First-principles data

We ran r2SCAN meta-GGA on the (110) facet of cubic SrF<sub>2</sub> (space group Fm-3m, #225) (10.4 Å film) and found that its γ<sub>surf</sub> is 0.65 J/m^2. In experiments on SrF2 (fluorite, Fm-3m), the surface energy is 0.356 J/m² (controlled cleavage).

We ran rigid-ion Morse (force field) on the (100) surface of MgGeO3 (space group C2/m) (18.5 Å film) and found that its γ<sub>surf</sub> is 0.71 J/m^2.

We ran GGA-PBE on the (110) facet of chalcopyrite InAgTe<sub>2</sub> (9.3 Å film) and found that its γ<sub>surf</sub> is 0.23 J/m^2.

When the (100) facet of MoWTaSi<sub>6</sub> (space group Fmm2, #42) (4.6 Å film) is calculated with GGA-PBEsol, the γ<sub>surf</sub> is 2.34 J/m^2.

We ran GGA-PBE on the (101) facet of Bi<sub>2</sub>O<sub>2</sub>Te (space group I4/mmm, #139) (3.8 Å film) and found that its γ<sub>surf</sub> is 0.40 J/m^2.

When the (100) facet of monoclinic WP<sub>2</sub> (14.8 Å film) is calculated with GGA-PBE (remark: doubtful: it includes the strain energy of another functional's geometry), the γ<sub>surf</sub> is 1.51 J/m^2.

When the (110) facet of Y<sub>2</sub>Sc<sub>3</sub>N<sub>5</sub> (space group I4/mmm, #139) (4.7 Å film) is calculated with PET-OMat-S (machine-learned potential), the γ<sub>surf</sub> is 0.94 J/m^2.

We ran DFT-LDA on the (001) facet of beta-RuP<sub>4</sub> (space group P-1, #2) (18.6 Å film) (remark: doubtful: it includes the strain energy of another functional's geometry) and found that its γ<sub>surf</sub> is 1.91 J/m^2.

When the (010) facet of ordered Hf<sub>0.5</sub>Ti<sub>0.5</sub>O<sub>2</sub> (space group Pc, #7) (4.7 Å film) is calculated with GGA-PBE (remark: doubtful: it includes the strain energy of another functional's geometry), the γ<sub>surf</sub> is 0.83 J/m^2.

We ran r2SCAN meta-GGA on the (11-20) facet of InGaAsBi (space group R3m, #160) (8.8 Å film) and found that its γ<sub>surf</sub> is 0.45 J/m^2.

We ran GGA-PBE on the (111) facet of Cu3Au-type Pt<sub>3</sub>Mn (4.5 Å film) and found that its γ<sub>surf</sub> is 1.64 J/m^2.

When the (110) facet of B2 FeCo (space group Pm-3m, #221) (7.9 Å film) is calculated with vdW-DF, the γ<sub>surf</sub> is 2.36 J/m^2.

We ran PET-OMat-S (machine-learned potential) on the (101) facet of Zr<sub>2</sub>Zn (space group I4/mmm, #139) (12.6 Å film) and found that its γ<sub>surf</sub> is 1.65 J/m^2.

When the (11-20) surface of TiMoN (space group P3m1) (6.0 Å film) is calculated with r2SCAN meta-GGA (remark: doubtful: it includes the strain energy of another functional's geometry), the γ<sub>surf</sub> is 2.74 J/m^2.

When the (100) facet of Zn<sub>2</sub>MnCa (space group P4/nmm, #129) (8.1 Å film) is calculated with MACE-MPA-0 (machine-learned potential), the γ<sub>surf</sub> is 0.31 J/m^2.

When the (100) facet of ordered In<sub>0.4</sub>Al<sub>0.6</sub>P (space group Imm2, #44) (4.0 Å film) is calculated with PET-OMat-S (machine-learned potential), the γ<sub>surf</sub> is 0.61 J/m^2.

When the (100) facet of monoclinic NiNaO<sub>2</sub> (5.0 Å film) is calculated with PET-OMat-S (machine-learned potential), the γ<sub>surf</sub> is 1.06 J/m^2.

When the (110) surface of Li (space group Im-3m) (12.1 Å film) is calculated with PET-MAD-S 1.6 (machine-learned potential), the γ<sub>surf</sub> is 0.49 J/m^2.

We ran GGA-PBE on the (110) facet of double perovskite MoZnBa<sub>2</sub>O<sub>6</sub> (8.7 Å film) and found that its γ<sub>surf</sub> is 0.71 J/m^2.

When the (11-20) facet of InAlO<sub>3</sub> (space group R3c, #161) (5.2 Å film) is calculated with PBE+D3(BJ) (remark: doubtful: it includes the strain energy of another functional's geometry), the γ<sub>surf</sub> is 1.45 J/m^2.

We ran PBE+D3(BJ) on the (10-10) facet of NiAs-type CuSn (3.5 Å film) (remark: doubtful: it includes the strain energy of another functional's geometry) and found that its γ<sub>surf</sub> is 1.10 J/m^2.

We ran PET-OMat-S (machine-learned potential) on the (110) facet of PbYPS (space group P4/mmm, #123) (8.7 Å film) and found that its γ<sub>surf</sub> is 0.41 J/m^2.

When the (010) surface of FeB4 (space group Pnnm) (5.3 Å film) is calculated with GGA-PBE (remark: doubtful), the γ<sub>surf</sub> is 3.65 J/m^2.

We ran SevenNet-l3i5 (machine-learned potential) on the (0001) facet of AlRh<sub>3</sub> (space group P6<sub>3</sub>/mmc, #194) (4.3 Å film) and found that its γ<sub>surf</sub> is 1.74 J/m^2.